- Fe$_{5}$CoPtNi intermetallic (No. 123), +1.6% axial strain along [010] at fixed cross-section: MACE-MPA-0 (machine-learned potential) E$_{strain}$ 2.048 meV/atom, applied uniaxial stress (σ > 0 for tension) 3.300 GPa
- ordered ZnS$_{0.5}$Se$_{0.5}$ (No. 186), (0001) biaxial strain, ε = +1%: Stillinger-Weber (force field) E$_{strain}$ 1.708 meV/atom, average of the two in-plane principal stresses (tension taken as positive) 1.292 GPa
- Sn$_{2}$GeSiO$_{8}$ (No. 10), -3% (001) biaxial strain, out-of-plane dimension fixed: MACE-MPA-0 (machine-learned potential) E$_{strain}$ 30.71 meV/atom, average of the two in-plane principal stresses (tension taken as positive) -16.00 GPa
- Bi$_{2}$Te$_{2}$S, free-standing 2D crystal, biaxial strain ε$_{∥}$ = +4%: PBE E$_{strain}$ 22.26 meV/atom, mean normal membrane stress (tension positive) 2.728 N/m
- titanium ruthenium iron oxide Ti$_{2}$RuFeO$_{6}$ (No. 146), ε_[11$\bar{2}$0] = -0.75%, uniaxial: PBEsol E$_{strain}$ 0.170 meV/atom, applied uniaxial stress (σ > 0 for tension) -0.796 GPa
- Ge2STe (Pm), +1.6% biaxial strain in the (001) plane: LDA E$_{strain}$ 4.088 meV/atom, average of the two in-plane principal stresses (tension taken as positive) 1.703 GPa
- AsSbSTe$_{2}$, free-standing 2D crystal, biaxial strain ε$_{∥}$ = +1.5%: PBEsol E$_{strain}$ 3.561 meV/atom, mean normal membrane stress (tension positive) 1.356 N/m
- Zn$_{3}$S$_{2}$Se (No. 156), +4.5% (0001) biaxial strain, out-of-plane dimension fixed: PET-OMAD-S (machine-learned potential) E$_{strain}$ 39.40 meV/atom, average of the two in-plane principal stresses (tension taken as positive) 6.280 GPa
- CuAu-ordered Ga2PAs (P-4m2), -0.5% uniaxial strain along [001]: PBE+D3(BJ) E$_{strain}$ -0.411 meV/atom, applied uniaxial stress (σ > 0 for tension) -0.403 GPa
- ruthenium cobalt nickel silicide RuCoNiSi$_{6}$ (No. 156), +4.5% [0001]/[1$\bar{1}$00] shear strain: MACE-MPA-0 (machine-learned potential) E$_{strain}$ 3.769 meV/atom, shear stress component 1.987 GPa
- α-quartz silicon dioxide (No. 154), (10$\bar{1}$0) biaxial strain, ε = +2.4%: PBE E$_{strain}$ 4.000 meV/atom, average of the two in-plane principal stresses (tension taken as positive) 2.241 GPa
- In2GaAlO6 (P-6m2), -4.5% biaxial strain in the (0001) plane: LDA E$_{strain}$ 60.59 meV/atom, average of the two in-plane principal stresses (tension taken as positive) -21.32 GPa
- ordered Zr$_{0.25}$Ti$_{0.75}$O$_{2}$ (No. 1), (001) biaxial strain, ε = -1%: rigid-ion Morse (force field) (remark: doubtful) E$_{strain}$ 2.193 meV/atom, average of the two in-plane principal stresses (tension taken as positive) -2.935 GPa
- HgCdSTe (No. 160), (10$\bar{1}$0) biaxial strain, ε = -1.5%: Stillinger-Weber (force field) E$_{strain}$ 3.518 meV/atom, average of the two in-plane principal stresses (tension taken as positive) -1.321 GPa
- Ba$_{10}$InAl$_{10}$Bi intermetallic (No. 25), (001) biaxial strain, ε = +2.4%: SevenNet-l3i5 (machine-learned potential) E$_{strain}$ 4.882 meV/atom, average of the two in-plane principal stresses (tension taken as positive) 0.982 GPa
- titanium molybdenum nitride Ti$_{4}$MoN$_{5}$ (No. 166), ε_[0001] = -1.5%, uniaxial: PET-OMAD-S (machine-learned potential) E$_{strain}$ 1.521 meV/atom, applied uniaxial stress (σ > 0 for tension) -3.531 GPa
- Hf3ZrO8 (P-42m), -1% uniaxial strain along [001]: r2SCAN E$_{strain}$ 1.063 meV/atom, applied uniaxial stress (σ > 0 for tension) -3.110 GPa
- gold bismuth scandium oxide Au$_{2}$BiScO$_{4}$ (No. 164), (0001) biaxial strain, ε = -1.5%: SevenNet-l3i5 (machine-learned potential) E$_{strain}$ 2.554 meV/atom, average of the two in-plane principal stresses (tension taken as positive) -1.691 GPa
- zircon-type ZrSiO$_{4}$, ε_[001] = -0.75%, uniaxial: PBEsol E$_{strain}$ 0.773 meV/atom, applied uniaxial stress (σ > 0 for tension) -2.860 GPa
- thorium chromium silicide ThCr$_{2}$Si$_{2}$ (No. 139), (001) biaxial strain, ε = +2%: PET-OMat-S (machine-learned potential) E$_{strain}$ 5.701 meV/atom, average of the two in-plane principal stresses (tension taken as positive) 2.570 GPa
- Ag2NiSn (Pm), +2.25% biaxial strain in the (001) plane, other dimensions held: PET-OMat-S (machine-learned potential) E$_{strain}$ 9.596 meV/atom, average of the two in-plane principal stresses (tension taken as positive) 3.691 GPa
- calcium hafnium oxide CaHf$_{2}$O$_{5}$ (No. 63), (001) biaxial strain, ε = -0.75%: r2SCAN E$_{strain}$ 1.763 meV/atom, average of the two in-plane principal stresses (tension taken as positive) -2.399 GPa
- ordered InSe$_{0.75}$S$_{0.25}$ (No. 156), (0001) biaxial strain, ε = -0.75%: PET-MAD-S 1.6+D3(BJ) (machine-learned potential) E$_{strain}$ 0.906 meV/atom, average of the two in-plane principal stresses (tension taken as positive) -0.692 GPa
- monoclinic HfO2 (P21/c), +3.6% shear strain between [001] and [010]: PET-OMAD-S (machine-learned potential) E$_{strain}$ 4.601 meV/atom, shear stress component 3.594 GPa